First-principles data

DFT (LDA) predicts that PbSi3CGe3 (Pmm2) (+3.6% biaxial strain in the (100) plane) has a lowest zone-center optical phonon frequency (negative if imaginary) of 82.55 cm-1.
SevenNet-l3i5 (machine-learned potential) predicts that Fe$_{2}$ZrSi$_{2}$ (#139) (lattice fixed to that of GdFe$_{2}$Si$_{2}$) has a lowest zone-center optical phonon frequency (negative if imaginary) of -25.28 cm-1.
DFT-PBEsol predicts that Cu2GeS3 (Imm2) has a lowest zone-center optical phonon frequency (negative if imaginary) of 68.18 cm-1.
DFT (r2SCAN) predicts that Al$_{2}$Ga$_{2}$ScN$_{5}$ (#160) has a lowest zone-center optical phonon frequency (negative if imaginary) of 65.41 cm-1.